Compound & Symmetry & Case & Method & Remark & Result \\
\hline
Ru$_2$Pt$_3$ & R-3m, #166 & +2.4% biaxial strain in the (0001) plane, other dimensions held & BEEF-vdW & - & density of states within about 0.2 eV of the Fermi level 1.250 states/eV per atom; energy relative to the unstrained cell 30.39 meV/atom; mean in-plane stress, positive in tension 12.49 GPa \\
BaNi$_2$P$_2$ & I4/mmm, #139 & at 1.5 GPa & DFT-r2SCAN & - & density of states within about 0.2 eV of the Fermi level 0.674 states/eV per atom \\
Ag$_2$CuAl$_4$ & P4/mmm, #123 & - & DFT-HSE06 & - & density of states within about 0.2 eV of the Fermi level 0.227 states/eV per atom \\
Ru2Co & P63/mmc & - & DFT-PBEsol & - & density of states within about 0.2 eV of the Fermi level 1.348 states/eV per atom; spin polarisation near the Fermi level 8.05 %; largest spin moment on one atom 0.767 μB \\
beta-Nb$_2$C & - & - & DFT-r2SCAN & - & density of states within about 0.2 eV of the Fermi level 0.421 states/eV per atom \\
WSiC$_2$ & P6$_3$mc, #186 & - & DFT-HSE06 & - & density of states within about 0.2 eV of the Fermi level 0.262 states/eV per atom \\
Zr$_2$S & P6$_3$/mmc, #194 & - & WC & - & density of states within about 0.2 eV of the Fermi level 0.446 states/eV per atom \\
Ni2CuGa & P4/mmm & +6.75% shear strain between [110] and [001] & DFT-PBEsol & - & density of states within about 0.2 eV of the Fermi level 0.330 states/eV per atom; energy relative to the unstrained cell 20.35 meV/atom; shear stress 8.517 GPa \\
NbTiN & P31m, #157 & - & vdW-DF-cx & - & density of states within about 0.2 eV of the Fermi level 0.464 states/eV per atom \\
Rb$_2$In$_2$PbSn & P4mm, #99 & - & OFR2 & doubtful & density of states within about 0.2 eV of the Fermi level 0.199 states/eV per atom \\
SrRhAl4Si2 & P4/mmm & - & DFT (LDA) & - & density of states within about 0.2 eV of the Fermi level 0.218 states/eV per atom \\
Ca$_3$InO & Pm-3m, #221 & at 6 GPa & DFT-r2SCAN & - & density of states within about 0.2 eV of the Fermi level 0.661 states/eV per atom; Drude plasma energy (mean over directions) 3.816 eV; resistivity times mean free path, ρλ (mean over directions) 15.52 10⁻¹⁶ Ω m² \\